First-principles data

H-saturated Si(111) (one H bonded to each top Si atom) after 5.2 HF per nm² have been adsorbed, 1.15 nm² cell
functional: HSE06//r2SCAN+rVV10
remark: a rebuilt layer, which a real surface needn't reach; r2SCAN+rVV10 missed its lab check on level shifts
VBM of the upper half of the slab vs. vacuum: -6.21 eV
lowest unoccupied eigenvalue of the upper half of the slab, aligned to the vacuum level: -4.31 eV

initially bare GaN(10-10), after replacing 2 N by 3 O at 2.0 places per nm², 0.99 nm² cell
functional: r2SCAN+rVV10
VBM of the upper half of the slab vs. vacuum: -6.69 eV
lowest unoccupied eigenvalue of the upper half of the slab, aligned to the vacuum level: -4.85 eV